Calculated properties

An O atom (bonded to 1 In and 2 Ga; 2.46 Å from the defect) at an O vacancy (charge 0; the missing O was bonded to 1 In and 3 Ga; nearest metals Ga at 1.4 Å, Ga at 1.5 Å, Ga at 2.4 Å, In at 2.4 Å and Ga at 3.2 Å) in a-In–Ga–Zn–O with cation ratio In:Ga:Zn = 1:3:2 was studied in r2SCAN (remark: such values missed their lab check; a learned potential made the glass), where its quadrupole coupling C_Q of ¹⁷O equals 4.60 MHz and its field-gradient asymmetry η equals 0.56.

Within LAK on r²SCAN geometries, an O atom (bonded to 1 In, 2 Ga and 1 Zn; 3.55 Å from the defect) at interstitial H (charge -1; as H on metal; nearest metals In at 1.8 Å, In at 2.8 Å, Zn at 3.1 Å, Ga at 3.1 Å and Zn at 3.3 Å) in amorphous InGaZnO4 (cooled at 270 K/ps) (remark: such values missed their lab check; a learned potential made the glass; usually not the lowest form at this charge) is found to have a quadrupole coupling C_Q of ¹⁷O of -3.07 MHz.

Within LAK on r²SCAN geometries, an O atom (bonded to 3 In and 1 Ga; to 2 In, 1 Ga and 1 Zn without the defect; 3.77 Å from the defect) at an O vacancy holding two H (charge +2; as one H on metal and a hydroxyl; the missing O was bonded to 1 In, 1 Ga and 1 Zn; nearest metals Ga at 1.8 Å, Zn at 2.1 Å, In at 2.1 Å, Ga at 3.0 Å and Zn at 3.6 Å) in a-In–Ga–Zn–O with cation ratio In:Ga:Zn = 2:1:1 (remark: such values missed their lab check; a learned potential made the glass; includes a lasting rearrangement of the glass) is found to have a quadrupole coupling C_Q of ¹⁷O of 4.83 MHz.

An O atom (bonded to 4 In; 3.25 Å from the defect) at an O vacancy holding one H (charge +1; as H on metal; the missing O was bonded to 3 In; nearest metals In at 2.2 Å, In at 2.2 Å, In at 2.3 Å, In at 3.8 Å and In at 3.8 Å) in amorphous In2O3 was studied in HSE06 on r²SCAN geometries (remark: such values missed their lab check; a learned potential made the glass), where its quadrupole coupling C_Q of ¹⁷O equals 3.68 MHz.

An O atom (bonded to 3 In and 1 Ga; 3.87 Å from the defect) at interstitial H (charge +1; as a hydroxyl; nearest metals In at 2.6 Å, In at 2.7 Å, In at 2.8 Å, Ga at 2.9 Å and In at 3.5 Å) in a-In-Ga-O (cation ratio In:Ga = 3:1) was studied in LAK on r²SCAN geometries (remark: such values missed their lab check; a learned potential made the glass), where its quadrupole coupling C_Q of ¹⁷O equals -2.80 MHz.

An O atom (neighbours Ga at 1.81 Å (which has 4 O), In at 2.08 Å (6 O), In at 2.24 Å (5 O); 3.18 Å from the defect) at interstitial H (charge -1; as H on metal; nearest metals In at 1.7 Å, In at 3.1 Å, In at 3.3 Å, Ga at 3.6 Å and Zn at 3.7 Å) in a-In–Ga–Zn–O with cation ratio In:Ga:Zn = 3:1:2 was studied in r2SCAN (remark: such values missed their lab check; a learned potential made the glass; usually not the lowest form at this charge), where its quadrupole coupling C_Q of ¹⁷O equals 3.47 MHz and its field-gradient asymmetry η equals 0.48.